Computed values

Calculations on the decomposition of Si2H6* to SiH3SiH2* + H* over silicon-terminated tetragonal MoSi2(112) with preadsorbed fluorine (16.9 atoms/nm²) (supercell area of 1.24 nm²) with RPBE//rev-vdW-DF2 (remark: not checked against measurements; the surface itself rearranges; the layer rearranges into a higher form than its reference, and a lower one may exist; the layer has a lower arrangement that the search missed; may include a further rebuilding of the surface) yield a ΔrE for separately adsorbed species of 1.22 eV. Calculations on the reaction Ni(Me-amd)2* → Ni(Me-amd)* + Me-amd* on Al/Ni-terminated NiAl(110) precovered with 7.3 CH3 per nm² (1.64 nm² cell, Me-amd: N,N'-dimethylacetamidinate) with r2SCAN+rVV10//rev-vdW-DF2 (remark: the same calculation in rev-vdW-DF2 missed its lab check on clean surfaces' barriers; the surface itself rearranges; a bond is so stretched that an adsorbate may be little more than its pieces; the layer rearranges into a higher form than its reference, and a lower one may exist) yield an activation energy (Ea) relative to the adsorbed reactant state of 0.16 eV. With r2SCAN, we obtain for zirconium at the coincidence-lattice interface of aluminum (111) with the titanium-terminated (111) face of TiN (solute coverage 1 atom per 0.90 nm², 13:12 coincidence cell, 16.1° rotation, TiN strained -1.7% and -1.7%) (remark: not checked against measurements; an idealized interface, with no sites tried inside the TiN; may depend on the cell's size) a solute binding energy at the most stable site relative to a substitutional site in bulk Al, negative if bound of -0.40 eV. With HSE06, we obtain for a vacancy on the N sublattice adjacent to a Hf-on-Si substitution (V(N)–Hf(Si)) in β-Si3N4 (N site with Si coordination number 3 and average bond distance 1.73 Å, supercell moment 1 μB for charge +2, 0 μB for charge +1) (remark: one charge is never the lowest (negative U)) a transition level ε(2+/+) measured from the VBM of 0.13 eV and a transition level ε(2+/+) measured down from the CBM of 5.63 eV. With r2SCAN molecular dynamics, we obtain for the recoil ejection of H from the surface of initially clean asymmetric-dimer Si(100)-p(2×2) with HBr added to a coverage of 3.4 × 10¹⁴ cm⁻² (single recoil event of 3.719 eV, H knocked outward at 0° to the surface normal, starting 0.62 Å below the highest atom, 1 H-Si bond to the substrate, 1.18 nm² supercell at 0 K) a restoring force on the hydrogen atom at t = 2.13 fs of 2.99 eV/Å, a restoring force on the hydrogen atom at t = 4.96 fs of 2.46 eV/Å, a restoring force on the hydrogen atom at t = 9.25 fs of 0.77 eV/Å and a restoring force on the hydrogen atom at t = 15.35 fs of 0.30 eV/Å. Calculations on the band of the symmetric Si-C stretch of CH3 bonded to Ru and Si (one mode per cell) at the reacting site before the step Cl* + SiMe3* → SiMe3Cl (earlier: SiMe3Cl dissociates at its bond to Cl) on bare Ru(0001) (1.0 nm² cell) with r2SCAN+rVV10 (remark: not checked against measurements) yield an infrared intensity per cell for polarization perpendicular to the surface of 1.2 km/mol. Calculations on the band of the Hf-N stretch of N bonded to two C and Hf (mixed with the rock of CH3 bonded to C; one mode per cell) at the reacting site before the step O-Hf(NEtMe)(OH)2* + H2O → O-Hf(OH)3* + HNEtMe (earlier: Hf(NEtMe)4 binds at O-H and loses NEtMe as HNEtMe, then H2O replaces the grafted group's NEtMe with OH, releasing HNEtMe (twice)) on (101) surface of α-cristobalite SiO2 with 4.9 Q³ silanols/nm² (1.6 nm² surface cell) with r2SCAN+rVV10 yield an avg. bond length (stretching bonds) of 2.006 Å and a longitudinal Cartesian force constant between the bonded atoms of 19.7 eV/Å². With transition-state theory on RPBE, we obtain for a single Bi adatom at an A step (with a square microfacet) of Ni(111) (remark: the same calculation in r2SCAN+rVV10 missed its lab check on barriers) a hopping rate per path along the step edge, at its foot, at 25 °C of 4.3e+07 s⁻¹, a hopping rate per path along the step edge, at its foot, at 100 °C of 3.6e+08 s⁻¹, a hopping rate per path along the step edge, at its foot, at 250 °C of 4e+09 s⁻¹ and a hopping rate per path along the step edge, at its foot, at 400 °C of 1.5e+10 s⁻¹. Calculations on an O atom (bonded to 3 In and 1 Zn; to 2 In and 2 Zn without the defect; 3.13 Å from the defect) at an O vacancy holding one H (charge +1; as H on metal; the missing O was bonded to 3 In and 1 Zn; nearest metals In at 2.0 Å, In at 2.3 Å, Zn at 2.6 Å, In at 2.7 Å and In at 3.6 Å) in amorphous In-Zn oxide (In:Zn = 1:3) with r2SCAN (remark: such values missed their lab check; a learned potential made the glass; the sign means little, as η is near 1) yield a nuclear quadrupole coupling constant C_Q of ¹⁷O of -2.95 MHz and an electric-field-gradient (EFG) asymmetry η of 0.95. Calculations on a V_O–2H complex near the Al2O3/As-terminated In0.5Ga0.5As(001) interface (1.0 Å inside the amorphous Al2O3 layer from interface 1, the top As-terminated (001) In0.5Ga0.5As face) with r2SCAN (remark: one site in one model; a metastable level in HSE06; the glass itself may hold the carrier; includes a wider rearrangement of the stack; the same calculation in HSE06 missed its lab check) yield a thermodynamic charge-state transition energy (-1/-2) from the valence band top of In0.5Ga0.5As of 0.07 eV. With r2SCAN+rVV10 with PBEsol's Born charges and ε∞, we obtain for Ca4Hf3O10 in the Ruddlesden-Popper structure (single-domain (001) film, 0% epitaxial strain, P21/c phase, parent Ruddlesden-Popper axes a ≤ b, T = 0 K, fixed strain) (remark: not checked against measurements; the Ruddlesden-Popper cell can't hold tilts that may lower it) a lowest principal static dielectric constant of 19.9, an intermediate principal static dielectric constant of 23.2 and a maximum principal static relative permittivity of 23.7. Calculations on a Si-on-Zn substitution (Si(Zn)) in zinc-blende ZnTe (q = 0, Si displaced into an interstitial–vacancy-like geometry, n_def = 1 × 10²⁰ cm⁻³) with HSE06 (partly with r2SCAN force constants) + T-matrix and Boltzmann transport (remark: the same calculation in r2SCAN missed its lab check) yield a lattice thermal conductivity κL at 300 K in the mass-only approximation for defect scattering of 17.1 W/(m·K) and a κL (300 K, defect IFC perturbation only) of 9.85 W/(m·K). Calculations on the reaction HF(g) → HF(surface, split or whole) on (001) surface of anatase TiO2, initially clean, following adsorption of 3.1 HF nm⁻² (1.28 nm² supercell) with r2SCAN+rVV10 (remark: not checked against measurements; a rebuilt layer, which a real surface needn't reach; the starting surface has a lower form) yield an integral reaction energy at this coverage, averaged from zero coverage of -2.26 eV and a mean reaction energy between 1.6 nm⁻² and this coverage of -1.91 eV. With LAK on r2SCAN geometries, we obtain for an H atom (neighbours Ga at 1.58 Å (which has 3 O), Ga at 1.96 Å (4 O); nearest O at 2.42 and 2.56 Å) at interstitial H (charge -1; as H on metal; nearest metals Ga at 1.6 Å, Ga at 2.0 Å, Ga at 2.9 Å, In at 3.0 Å and Zn at 3.3 Å) in In-Ga-Zn oxide (amorphous, 1:3:6 metal atomic ratio) (remark: such values missed their lab check, which had only other elements; a learned potential made the glass; usually not the lowest form at this charge) an electric quadrupole coupling constant C_Q of the ²H nucleus of 0.072 MHz and an electric-field-gradient (EFG) asymmetry η of 0.34. With ωB97X-D3(BJ), we obtain for the transition state of the gas-phase protolysis SiH(N(CH3)2)3 + HCl → SiCl(N(CH3)2)3 + H2 (singlet pathway) a Si-H distance (breaking bond) of 1.86 Å, a MBO of the breaking Si–H bond of 0.29, a H-Cl distance (breaking bond) of 1.85 Å, a MBO of the breaking H–Cl bond of 0.19, a bond-forming Si···Cl distance of 2.77 Å and a Mayer bond order (MBO) of the Si–Cl bond being formed of 0.48. Calculations on CH2CHCH* + O* → CHCHCH* + OH* on Pt(111) with rev-vdW-DF2 (remark: not checked against measurements) yield a ΔrE for separately adsorbed species of 0.17 eV.